Computed values

optPBE-vdW gives a (010)-oriented surface of rubidium indium phosphide (RbInP) (No. 12) (10.4 Å thick layer) (remark: doubtful: it includes the strain energy of another functional's geometry) a surface energy γ of 0.54 J m⁻². In experiments on Au (Fm-3m), the mean surface energy is 1.4 J/m² (solid-vapor). SevenNet-0 (machine-learned potential) predicts that gold (311) (No. 229) (3.4 Å thick layer) has a surface energy γ of 0.87 J m⁻². HSE06 predicts that intermetallic CoNiCu2 (11-20) (No. 156) (6.2 Å thick layer) (remark: doubtful: it includes the strain energy of another functional's geometry) has a surface energy γ of 1.49 J m⁻². r2SCAN gives a (010)-oriented surface of bowieite (rhodium(III) sulfide) (6.0 Å thick layer) a surface energy γ of 1.19 J m⁻². r2SCAN gives bismuth dioxide (001) (No. 15) (9.3 Å thick layer) a surface energy γ of 1.26 J m⁻². PBEsol gives intermetallic Cr5Ir (110) (No. 123) (6.0 Å thick layer) (remark: doubtful) a surface energy γ of 3.27 J m⁻². HSE06 predicts that intermetallic Ta2W3 (101) (No. 123) (12.5 Å thick layer) (remark: doubtful: it includes the strain energy of another functional's geometry) has a surface energy γ of 3.93 J m⁻². r2SCAN gives intermetallic Pd8Al (001) (No. 139) (3.9 Å thick layer) a surface energy γ of 1.76 J m⁻². WC predicts that the (110) surface of Al2CS (I-42d) (8.9 Å film) (remark: doubtful: it includes the strain energy of another functional's geometry) has a surface energy γ of 1.61 J m⁻². PET-OMAD-S (machine-learned potential) predicts that the (100) surface of V7W2Mo2 (C2/m) (16.2 Å film) has a surface energy γ of 3.18 J m⁻². PET-OMat-S (machine-learned potential) predicts that intermetallic SrPtAgGa2 (100) (No. 129) (6.6 Å thick layer) has a surface energy γ of 0.73 J m⁻². BEEF-vdW predicts that intermetallic Pd8AuSn6 (10-11) (No. 148) (12.4 Å thick layer) (remark: doubtful: it includes the strain energy of another functional's geometry) has a surface energy γ of 0.89 J m⁻². HSE06 predicts that In3Al2P4Sb (11-20) (No. 160) (8.3 Å thick layer) has a surface energy γ of 0.64 J m⁻². PBEsol predicts that intermetallic MoRh2 (100) (No. 62) (7.1 Å thick layer) has a surface energy γ of 2.98 J m⁻². vdW-DF predicts that intermetallic IrCoCuAl (110) (No. 216) (4.1 Å thick layer) (remark: doubtful: it includes the strain energy of another functional's geometry) has a surface energy γ of 1.82 J m⁻². PET-OMAD-S (machine-learned potential) gives intermetallic PtAg (010) (No. 59) (11.8 Å thick layer) (remark: doubtful: the cells may differ in a second way, such as a distortion that only some of them made, so their differences needn't come from the stated change) a surface energy γ of 1.16 J m⁻².